{"formula": "Ta₂AlO₆(001)", "sg": "P4₂/mnm", "case": "17.9 Å thick", "xc": "optB88-vdW", "remark": "doubtful: it includes the strain energy of another functional's geometry", "surface formation energy [J/m2]": 1.74}
{"formula": "Rb₃RhH₆(110)", "sg": "Fm-3m", "case": "9.1 Å thick", "xc": "r2SCAN+rVV10", "remark": "doubtful: it includes the strain energy of another functional's geometry", "surface formation energy [J/m2]": 0.49}
{"formula": "CsRbPdSe₂(010)", "sg": "Imm2", "case": "19.0 Å thick", "xc": "r2SCAN+SOC", "remark": "doubtful: it includes the strain energy of another functional's geometry", "surface formation energy [J/m2]": 0.43}
{"formula": "In₅PAs₄(100)", "sg": "I4/mmm", "case": "7.9 Å thick", "xc": "PET-MAD-S 1.6 (machine-learned potential)", "surface formation energy [J/m2]": 0.59}
{"formula": "Ag₅Cu₄(010)", "sg": "Fmm2", "case": "11.8 Å thick", "xc": "MACE-MPA-0 (machine-learned potential)", "surface formation energy [J/m2]": 0.84}
{"formula": "K4NaAt5", "sg": "R-3m", "case": "(11-20) surface, 10.0 Å film", "xc": "r2SCAN+rVV10", "surface formation energy [J/m2]": 0.25}
{"formula": "VMo3", "sg": "Fm-3m", "case": "(110) surface, 6.5 Å film", "xc": "HISS", "remark": "doubtful: it includes the strain energy of another functional's geometry", "surface formation energy [J/m2]": 3.61}
{"formula": "Pt₅NiCu₆(001)", "sg": "Immm", "case": "11.4 Å thick", "xc": "PET-OMat-S (machine-learned potential)", "surface formation energy [J/m2]": 1.71}
{"formula": "Nb₂Ru₃Al(110)", "sg": "P4/mmm", "case": "6.6 Å thick", "xc": "PBEsol", "surface formation energy [J/m2]": 2.37}
{"formula": "CoPdNi₂(11-20)", "sg": "R3m", "case": "5.1 Å thick", "xc": "EAM (force field)", "surface formation energy [J/m2]": 1.87}
{"formula": "Mg4ZnSe5", "sg": "I-4m2", "case": "(100) surface, 4.1 Å film", "xc": "PBEsol", "surface formation energy [J/m2]": 0.41}
{"formula": "Fr₅Br₄I(100)", "sg": "Immm", "case": "5.2 Å thick", "xc": "r2SCAN+D3(BJ)", "surface formation energy [J/m2]": 0.19}